Calculated properties

BrCl$_2$HRb$_4$ [P2/m], uniaxial strain ε = +1% along [100]
functional: GW (G₀W₀@HSE06)
calculated band gap: 6.30 eV

CrB-type BW, uniaxial strain ε = +0.5% along [001]
functional: DFT-r2SCAN
calculated band gap: 0.00 eV
experiment: unstrained BW (β, orthorhombic Bf CrB-type, Cmcm): band gap 0 eV (metallic, no gap)

MoB [I41/amd], +2.25% shear strain between [110] and [001]
functional: PBEsol+DMFT
calculated band gap: 0.00 eV
experiment: unstrained MoB (α, I41/amd): band gap 0 eV (metallic, no gap)

AlB$_2$N$_3$ [P$\bar{4}$m2], +1.5% isotropic strain within the (001) plane
functional: DFT-r2SCAN
calculated band gap: 2.94 eV

Ti-Cu-Al compound TiCu$_2$Al [Fm$\bar{3}$m], biaxially strained by +1.6% in the (001) plane, cell otherwise fixed
functional: HISS
calculated band gap: 0.00 eV

β-N$_4$Si$_3$ [P6$_3$/m], uniaxial strain ε = -0.75% along [11$\bar{2}$0]
functional: DFT-HSE06
calculated band gap: 5.75 eV
experiment: unstrained N4Si3 (amorphous): band gap 5.0 eV (stoichiometric)

As$_2$Ga$_7$P$_3$Sb$_2$ [R3m]
functional: B3LYP
calculated band gap: 0.51 eV

O$_6$PbRaS [P312]
functional: DFT-HSE06
calculated band gap: 2.83 eV